First-principles data

Ti3Mo3CN2 [P31m]
functional: r2SCAN+D3(BJ)-ATM
formation enthalpy: -0.9 eV atom⁻¹

Ti5Co6Ta [Cmmm, No. 65]
functional: DFT-PBEsol
formation enthalpy: -0.4 eV atom⁻¹

La2Cr2C3 [C2/m]
functional: DFT (LDA)
remark: doubtful: it includes the strain energy of another functional's geometry
formation enthalpy: -0.2 eV atom⁻¹

Mo7Ta [Immm, No. 71]
functional: PET-MAD-S 1.6 (machine-learned potential)
formation enthalpy: -0.1 eV atom⁻¹

GaCuP2Se6 [P-31c, No. 163]
functional: r2SCAN+D3(BJ)
formation enthalpy: -0.3 eV atom⁻¹

Ca5BiPO2 [Cm]
functional: DFT-PBEsol
formation enthalpy: -1.8 eV atom⁻¹

Ba3Cu4Sb4 [C2/m]
functional: MACE-MPA-0 (machine-learned potential)
formation enthalpy: -0.6 eV atom⁻¹

HgBH5 [C2/c]
functional: DFT-HSE06
formation enthalpy: 0.2 eV atom⁻¹